First-principles data

With r2SCAN meta-GGA, we obtain for orthorhombic Nb₃TaIn₂Li₂N₈ (C222) (remark: doubtful: it includes the strain energy of another functional's geometry) an energy of mixing from LiInTa2N4 and LiInNb2N4 in the I-4m2 structure of -14.49 meV/atom.